DFT results

Formula, Space group, Theory, Remark, Enthalpy of formation [eV per atom]
C4SiTaZr2, "P3m1, trigonal", PET-MAD-S 1.6 (machine-learned potential), -, -0.22
Ge2Pd2Y, "I4/mmm, tetragonal", MACE-MPA-0 (machine-learned potential), -, -0.81
ordered Sn0.25Ge1.75Te, "Cm, monoclinic", LDA, doubtful: it includes the strain energy of another functional's geometry, 0.08
Ag4Ba3Mg4Sr, "Amm2, orthorhombic", PET-OMat-S (machine-learned potential), -, -0.22
C2LiNa3O6, "P-6m2, hexagonal", r²SCAN, -, -1.83
Ti3AuAl2, Cmmm, GGA-PBEsol, -, -0.46
Zr2TiSnO8, C222, RPA@r²SCAN, -, -3.04
Ag12GeO16S2Si, "I-4m2, tetragonal", MACE-MPA-0 (machine-learned potential), -, -0.98
CGeSi7Sn3, "Cm, monoclinic", r²SCAN, doubtful: it includes the strain energy of another functional's geometry, 0.25
Au2Nb3, "I4/mmm, tetragonal", vdW-DF2, doubtful: it includes the strain energy of another functional's geometry, -0.06
HfN6Nb4Ta, "P-6m2, hexagonal", PET-OMat-S (machine-learned potential), -, -1.19
ordered CdSe0.2Te0.8, "Imm2, orthorhombic", HSE06, -, -0.63